compound & symmetry & system & functional & remark & result \\
\hline
NbW₃Te₃SSe₄ & - & 2D sheet & r2SCAN meta-GGA & - & calculated E_gap 0.00 eV \\
MnNiAlSi & F-43m & (110) surface, 4.0 Å film & DFT-LDA & - & magnetic moment per atom 0.79 μ_B/atom \\
Mg₃ZnI₈ & P-3m1 & - & DFT-LDA & - & effective mass of electrons 0.48 m0 \\
GeSb2Se2Te2 & R-3m & - & MACE-MPA-0 (machine-learned potential) & - & bulk elastic modulus 44 GPa \\
Sr₂GaTaO₆ & I4/m & N substitutional on O (4-fold site), substitution level 1/18 & SevenNet-l3i5 (machine-learned potential) & - & energy of substitution 4.93 eV \\
MgCo₂S₄ & Fd-3m & P substitutional on S, substitution level 1/16 & DFT-LDA & doubtful & total magnetic moment per cell 0.406 Bohr magnetons; highest spin moment of any atom 0.080 Bohr magnetons \\
thenardite (Na₂SO₄) & - & (010) surface plane, 11.9 Å slab & HSE06@PBE & - & calculated E_gap 6.37 eV \\
BaSrHfTiO6 & Pmmm & - & GGA-PBEsol & doubtful: it includes the strain energy of another functional's geometry & mixing enthalpy with respect to Amm2 BaSrTi₂O₆ and Amm2 BaSrHf₂O₆ 11.66 meV atom⁻¹ \\